Crystal; Case; Theory; Remark; Mean ¹H Fermi contact hyperfine coupling across 33 sites [MHz]; min a_iso(¹H) over 33 sites [MHz]; Maximum ¹H Fermi contact term among 33 sites [MHz]; 1σ(A_iso) for ¹H over 33 sites [MHz]; ¹H A_iso, averaged over the 11 sites where it is bonded to 1 Ga [MHz]; ¹H A_iso, averaged over the 19 sites where it is bonded to 2 Ga [MHz]
amorphous Ga2O3; "H that isn't a hydroxyl's at an O vacancy holding one H (charge 0; with one electron trapped on metals)"; LAK on r2SCAN geometries; "not checked against measurements; a learned potential made the glass; such forms are almost never the stable ones; some sites may ionize in a larger cell"; 60; -59; 303; 79; 83; 44